Simulation summary

TeAsI in C2/m by vdW-DF3-opt1 => bulk modulus B 24 GPa
FeCo₃Au₃ in Cm, -3% uniaxial strain along [100] by r2SCAN => volume per atom 14.1 A^3/atom
W₁₁Ru in Immm by SOGGA => volume per atom 15.5 A^3/atom
PrNi₅ in P6/mmm by PBEsol+DMFT => max. long-lived d moment (PM state) 0.170 Bohr magnetons, largest instantaneous d-shell magnetic moment 1.029 Bohr magnetons, mass enhancement m*/m 1.747
C₄H₈N₃O₄P in P1, at 4.5 GPa by MN12-SX => calculated smallest direct gap 4.501 eV
Cd₂SnGeP₄ in Fmm2 by PBEsol => volume per atom 23.6 A^3/atom
magnesium orthogermanate in I4̄2d, -3% biaxial strain in the (001) plane by rigid-ion Morse (force field) => elastic strain energy 2.098 meV per atom, direction-averaged in-plane stress σ_ip (positive for tension) -0.622 GPa
HgCdSTe in R3m by PET-MAD-S 1.6 (machine-learned potential) => elastic stiffness c44 12.72 GPa, ν_VRH 0.354, longitudinal wave velocity of the polycrystalline aggregate 3.169 km/s, polycrystalline shear wave velocity 1.507 km/s, Debye temperature derived from elastic moduli 161.8 K